Q: What does LAK on r2SCAN geometries give for a Zn atom (with a share of the trapped electrons; neighbours O at 2.01, 2.02, 2.20 and 2.35 Å; nearest metal Zn at 2.38 Å; 4.31 Å from the defect) at interstitial H (charge -1; as a hydroxyl; nearest metals Zn at 2.5 Å, Ga at 2.7 Å, Zn at 2.7 Å, In at 2.8 Å and Zn at 2.8 Å) in amorphous InGaZnO₄ (remark: such values missed their lab check; a learned potential made the glass; metals trap two of the electrons, and in HSE06 such forms are almost never as stable as charge +1; includes a lasting rearrangement of the glass)?
A: The ⁶⁷Zn quadrupole coupling C_Q (eQV_zz/h) is 16.9 MHz and the EFG tensor asymmetry is 0.25.